Computed values

* ordered GeS<sub>0.4</sub>Te<sub>0.6</sub> (I4/mmm): PET-MAD-S 1.6 (machine-learned potential) mean atomic volume 24.3 Å³/atom
* NiPtSi<sub>2</sub> (Pmc2<sub>1</sub>), +2% uniaxial strain along [010]: MACE-MPA-0 (machine-learned potential) mean atomic volume 13.8 Å³/atom